DFT results

With optB88-vdW//r2SCAN+rVV10, we obtain for the reaction GaCl3 → GaCl2* + Cl* at a full inhibitor layer of butanethiol (bound by BuSH → C4H9S* + ½ H2; 5.6 per nm²), less one molecule per cell, on pristine TiN(100) (supercell area of 1.78 nm²) (remark: not checked against measurements; from a constrained structure, not a true saddle; other bonds change too; the reference layer relaxed to a lower form; the top may be a constrained point on the way into the layer) an E$_{TS}$ relative to the separated reactants of -0.07 eV and a ΔE$_{TS}$, inhibited minus uninhibited surface, each at its best site of 2.99 eV.
Calculations on the reaction Si-H* + MoOCl4 → Si-Cl* + MoHOCl3 on H-terminated Si(110) (one H per top-layer Si atom) (supercell area of 1.25 nm²) with HSE06-D3(BJ)//r2SCAN+rVV10 (remark: r2SCAN+rVV10 missed its lab check on barriers; the path was followed in a higher electronic state) yield an E$_{TS}$ relative to the separated reactants of 0.55 eV.
With rev-vdW-DF2//r2SCAN+rVV10, we obtain for the reaction HfCl4 → HfCl3* + Cl* at a full inhibitor layer of aniline (bound by aniline → C6H6N* + H*; 3.6 per nm²), less one molecule per cell, on unpassivated (111)-oriented CoSi$_2$ with a terminal Si-Co-Si trilayer (supercell area of 1.10 nm²) (remark: not checked against measurements; an unconfirmed saddle) an E$_{TS}$ relative to the separated reactants of -0.87 eV, an activation barrier from the adsorbed state of 0.16 eV and a ΔE$_{TS}$, inhibited minus uninhibited surface, each at its best site of -0.07 eV.
Calculations on the reaction Hf(MeCp)2Me2 → Hf(MeCp)Me2* + MeCp* (Hf(MeCp)2Me2 = dimethylbis(methylcyclopentadienyl)hafnium) on bare Mo(110) (1.12 nm² cell) with optB88-vdW//r2SCAN+rVV10 (remark: r2SCAN+rVV10 missed its lab check on barriers; a higher saddle may lie on the way; crowded by its periodic images; the saddle covers only part of the step; the saddle may be that of another motion) yield an E$_{TS}$ relative to the separated reactants of -1.77 eV and a maximum barrier from a local minimum on the reaction path of 0.12 eV.
With rev-vdW-DF2//r2SCAN+rVV10, we obtain for the reaction Ru(chd)(CO)3 → Ru(chd)(CO)2* + CO* (Ru(chd)(CO)3 = tricarbonyl(1,3-cyclohexadiene)ruthenium) at a full inhibitor layer of aniline (bound by aniline → C6H6N* + ½ H2; 5.4 per nm²), less one molecule per cell, on clean Cu(111) (supercell area of 1.48 nm²) (remark: not checked against measurements; from a constrained structure, not a true saddle) an E$_{TS}$ relative to the separated reactants of 2.59 eV, an activation barrier from the adsorbed state of 3.04 eV and a ΔE$_{TS}$, inhibited minus uninhibited surface, each at its best site of 3.02 eV.
Calculations on the reaction TiBr4 → TiBr3* + Br* at a full inhibitor layer of (dimethylamino)trimethylsilane (bound by SiMe3(NMe2) → SiC5H14N* + ½ H2; 1.9 per nm²), less one molecule per cell, on clean Ru(0001) (supercell area of 1.57 nm²) with r2SCAN+rVV10 (remark: not checked against measurements; an unconfirmed saddle; the inhibitors move aside, over an unknown barrier) yield an E$_{TS}$ relative to the separated reactants of -3.93 eV, an activation barrier from the adsorbed state of 0.50 eV and a ΔE$_{TS}$, inhibited minus uninhibited surface, each at its best site of 0.42 eV.
With r2SCAN+rVV10, we obtain for the reaction O-H* + Ru(EtCp)2 → O-Ru(EtCp)* + EtCpH (Ru(EtCp)2 = bis(ethylcyclopentadienyl)ruthenium) at a full inhibitor layer of butanethiol (bound by BuSH + OH* → C4H9S* + H2O; 5.8 per nm²), less one molecule per cell, on (0001)-oriented hexagonal La$_2$O$_3$ with a hydroxyl-terminated surface carrying 10.0 OH sites per nm² (supercell area of 1.20 nm²) (remark: not checked against measurements; from a constrained structure, not a true saddle; the slab has a lower form; the surface has many forms, and lower ones may exist) an E$_{TS}$ relative to the separated reactants of 6.34 eV, an activation barrier from the adsorbed state of 7.14 eV and a ΔE$_{TS}$, inhibited minus uninhibited surface, each at its best site of 5.04 eV.
Calculations on the reaction O-H* + Ru(EtCp)2 → O-Ru(EtCp)* + EtCpH (Ru(EtCp)2 = bis(ethylcyclopentadienyl)ruthenium) at a full inhibitor layer of acetic acid (bound by AcOH + OH* → C2H3O2* + H2O; 3.8 per nm²), less one molecule per cell, on model ruthenium native oxide, disordered RuO$_2$ on Ru(0001), OH density 3.8 per nm² (supercell area of 1.57 nm²) with r2SCAN+rVV10 (remark: not checked against measurements; one patch of a glass that a learned potential made; the reference layer relaxed to a lower form) yield an E$_{TS}$ relative to the separated reactants of 1.13 eV, an activation barrier from the adsorbed state of 2.13 eV, a ΔE$_{TS}$, inhibited minus uninhibited surface, each at its best site of 0.85 eV, an E(adsorbed products) − E(separated reactants) of 0.15 eV and a reaction energy including product desorption, relative to the separated reactants of 1.16 eV.